DFT results

crystal & system & method & remark & result \\
\hline
water-phase oxidation of Si-H in the SiGe model cluster SiH(GeH$_3$)$_2$-H by H$_2$O$_2$ with NH$_3$ & 3 additional explicit water molecules, 1 M preassociated etchant, stepwise oxidation & ωB97M-V/SMD//B3LYP-D4 & this method missed its lab check & reactant complex (RC) electronic energy relative to infinitely separated reactants -27.4 kJ mol⁻¹; relative electronic energy of TS1 (Si–O formation and H transfer, separated reactants set to zero) -0.1 kJ mol⁻¹; electronic energy of INT (adduct) relative to infinitely separated reactants -11.9 kJ mol⁻¹; E$_{el}$(TS2) − E$_{el}$(separated reactants) for H-O bond formation and Si-H and O-O bond cleavage 59.5 kJ mol⁻¹; electronic energy of the exit-channel complex relative to the separated-reactant asymptote -448.2 kJ mol⁻¹ \\
the aqueous cleavage of the Si-H bond of Si(OH)3-H by OH⁻ with N(CH3)4⁺ & 3 further explicit waters, etchant at 1 mol/L, its parts already together, associative path & ωB97M-V/SMD//B3LYP-D4 & this method missed its lab check & reactant complex (RC) electronic energy relative to infinitely separated reactants -89.2 kJ mol⁻¹; electronic energy of TS1 (Si–O bond formation) relative to the isolated reactants -40.7 kJ mol⁻¹; electronic energy of INT (adduct) relative to infinitely separated reactants -75.9 kJ mol⁻¹; electronic energy of TS2 (Si–H bond cleavage and H transfer) relative to separated reactants -28.4 kJ mol⁻¹; electronic energy of the exit-channel complex relative to the separated-reactant asymptote -142.9 kJ mol⁻¹ \\